Simulation summary

r²SCAN+U predicts that Ni5(SeO3)4Br2 (space group P-1) has an elastic shear modulus of 30.4 GPa, an E of 77.7 GPa, a Poisson's coefficient ν of 0.28, a density of 4.72 g/cc, a bulk modulus of 54.5 GPa and a universal elastic anisotropy index of 1.0.
r2SCAN predicts that Ho5Si3C (space group P63/mcm) (remark: 4f levels left out) has a calculated E_gap of 0.0 eV.
r²SCAN+rVV10 predicts that BaSmAgS3 (space group Cmcm) has an E_form of -1.9 eV atom⁻¹.
r²SCAN+U predicts that Cs3CoF5 (space group I4/mcm) has a magnetization of 0.17 T.
r²SCAN+rVV10 predicts that TiNb2Se6 (space group C2/m) has an elastic shear modulus of 28.7 GPa, an E of 70.2 GPa, a Poisson's coefficient ν of 0.22, a density of 5.93 g/cc, a bulk modulus of 35.9 GPa and a universal elastic anisotropy index of 2.6.
r2SCAN gives ScZrFeNi (space group F-43m) a closest Sc–Fe contact distance of 2.75 Å, a closest Sc–Ni contact distance of 2.75 Å and a closest Zr–Fe contact distance of 2.75 Å.
r2SCAN gives Au2Zn2In (space group P4/mbm) an average Bader charge of Au of -0.73 e, an average Bader charge of Zn of 0.51 e and an average Bader charge of In of 0.46 e.
r²SCAN+U predicts that Rb3Ag2NiF9 (space group P-3m1) has a calculated width of the forbidden gap in the insulating spin sub-band of 4.29 eV.
r²SCAN+rVV10 gives C15H17NO2 (space group P-1) a number of 2p electrons per carbon atom in filled states of 2.8, a C 2p-band center vs. VBM (occupied states) of -5.25 eV, a number of 1s electrons per hydrogen atom in filled states of 0.7, a H 1s-band center vs. VBM (occupied states) of -5.79 eV, a number of 2p electrons per oxygen atom in filled states of 4.7 and an O 2p-band center vs. VBM (occupied states) of -3.99 eV.
r²SCAN+rVV10 gives Fr2LiAmBr6 (space group Fm-3m) an energy above hull (E_hull) of 0.0 meV per atom, a density of 5.67 g/cc and a formation energy with SOC of -1.948 eV atom⁻¹.
r2SCAN gives Ru2SnP (space group Pmmn) a number of 4d electrons per ruthenium atom in filled states of 7.4, a band center ε_4d − EF of occupied Ru states of -2.69 eV, a number of 5s electrons per tin atom in filled states of 1.4, a band center ε_5s − EF of occupied Sn states of -7.76 eV, a number of 5p electrons per tin atom in filled states of 2.5 and a band center ε_5p − EF of occupied Sn states of -3.38 eV.
r2SCAN predicts that Co5Zn (space group C2/m) has a ⟨V_Bader⟩(Co) of 11.2 Å3 and a ⟨V_Bader⟩(Zn) of 11.3 Å3.
r²SCAN+rVV10 gives CsEuInTe3 (space group Cmcm) a closest In–Te contact distance of 2.76 Å, a closest Eu–Te contact distance of 3.25 Å and a closest Cs–Te contact distance of 3.84 Å.
r2SCAN gives La2Ni4Ga3Ge (space group P-4m2) a real dielectric function ε1(633 nm) of -6.2 and an ε2 at 633 nm of 16.
r2SCAN gives MnCo4Ge6 (space group I-42m) an elastic shear modulus of 72.5 GPa, an E of 187 GPa, a Poisson's coefficient ν of 0.29, a density of 7.61 g/cc, a bulk modulus of 146 GPa and a universal elastic anisotropy index of 0.65.
r2SCAN gives ordered Sc3GeTe1.5S0.5 (space group C2/m) a plasma frequency ωp of 3.17 eV, a root-mean-square Fermi velocity of 4.84 ×10⁵ m/s, a ρ0 × λ of 25.0 ×10⁻¹⁶ Ω m², an ωp,min of 2.26 eV, a maximum plasma frequency of 3.55 eV and a ρ0λ along the best axis of 19.4 ×10⁻¹⁶ Ω m².
r2SCAN predicts that V4W3Mo4 (space group I4/mmm) has a mean atomic volume of 15 Å³/atom.
r2SCAN predicts that Sr5Au4Sn (space group P4/mmm) has a ⟨V_Bader⟩(Sr) of 19.8 Å3, a ⟨V_Bader⟩(Au) of 36.0 Å3 and a ⟨V_Bader⟩(Sn) of 43.4 Å3.
HSE06 predicts that Sr2RhTiO6 (space group C2/m) has a calculated energy gap for one spin direction of 2.78 eV.
r2SCAN gives WFePd4 (space group P4/mmm) a magnetization M of 0.0 μB/atom.
r²SCAN+U predicts that CuCr2PaO8 (space group I-4m2) has a closest Cr–O contact distance of 1.66 Å, a closest Pa–O contact distance of 2.12 Å and a closest Cu–O contact distance of 2.23 Å.
r2SCAN predicts that Sr5PdAu2 (space group I4/mcm) has an absorption cross section per unit volume of a small sphere in water from 400 to 700 nm of 42 μm²/μm³ and an absorption cross section per unit volume of a small sphere in water from 700 to 1350 nm of 5.5 μm²/μm³.
GW (G0W0@r²SCAN) gives YAlCO (space group P6_3mc) a calculated E_gap of 2.5 eV.
r2SCAN predicts that ZrWAl (space group Imma) has an elastic shear modulus of 88.0 GPa, an E of 224 GPa, a Poisson's coefficient ν of 0.28, a density of 9.31 g/cc, a bulk modulus of 167 GPa and a universal elastic anisotropy index of 0.16.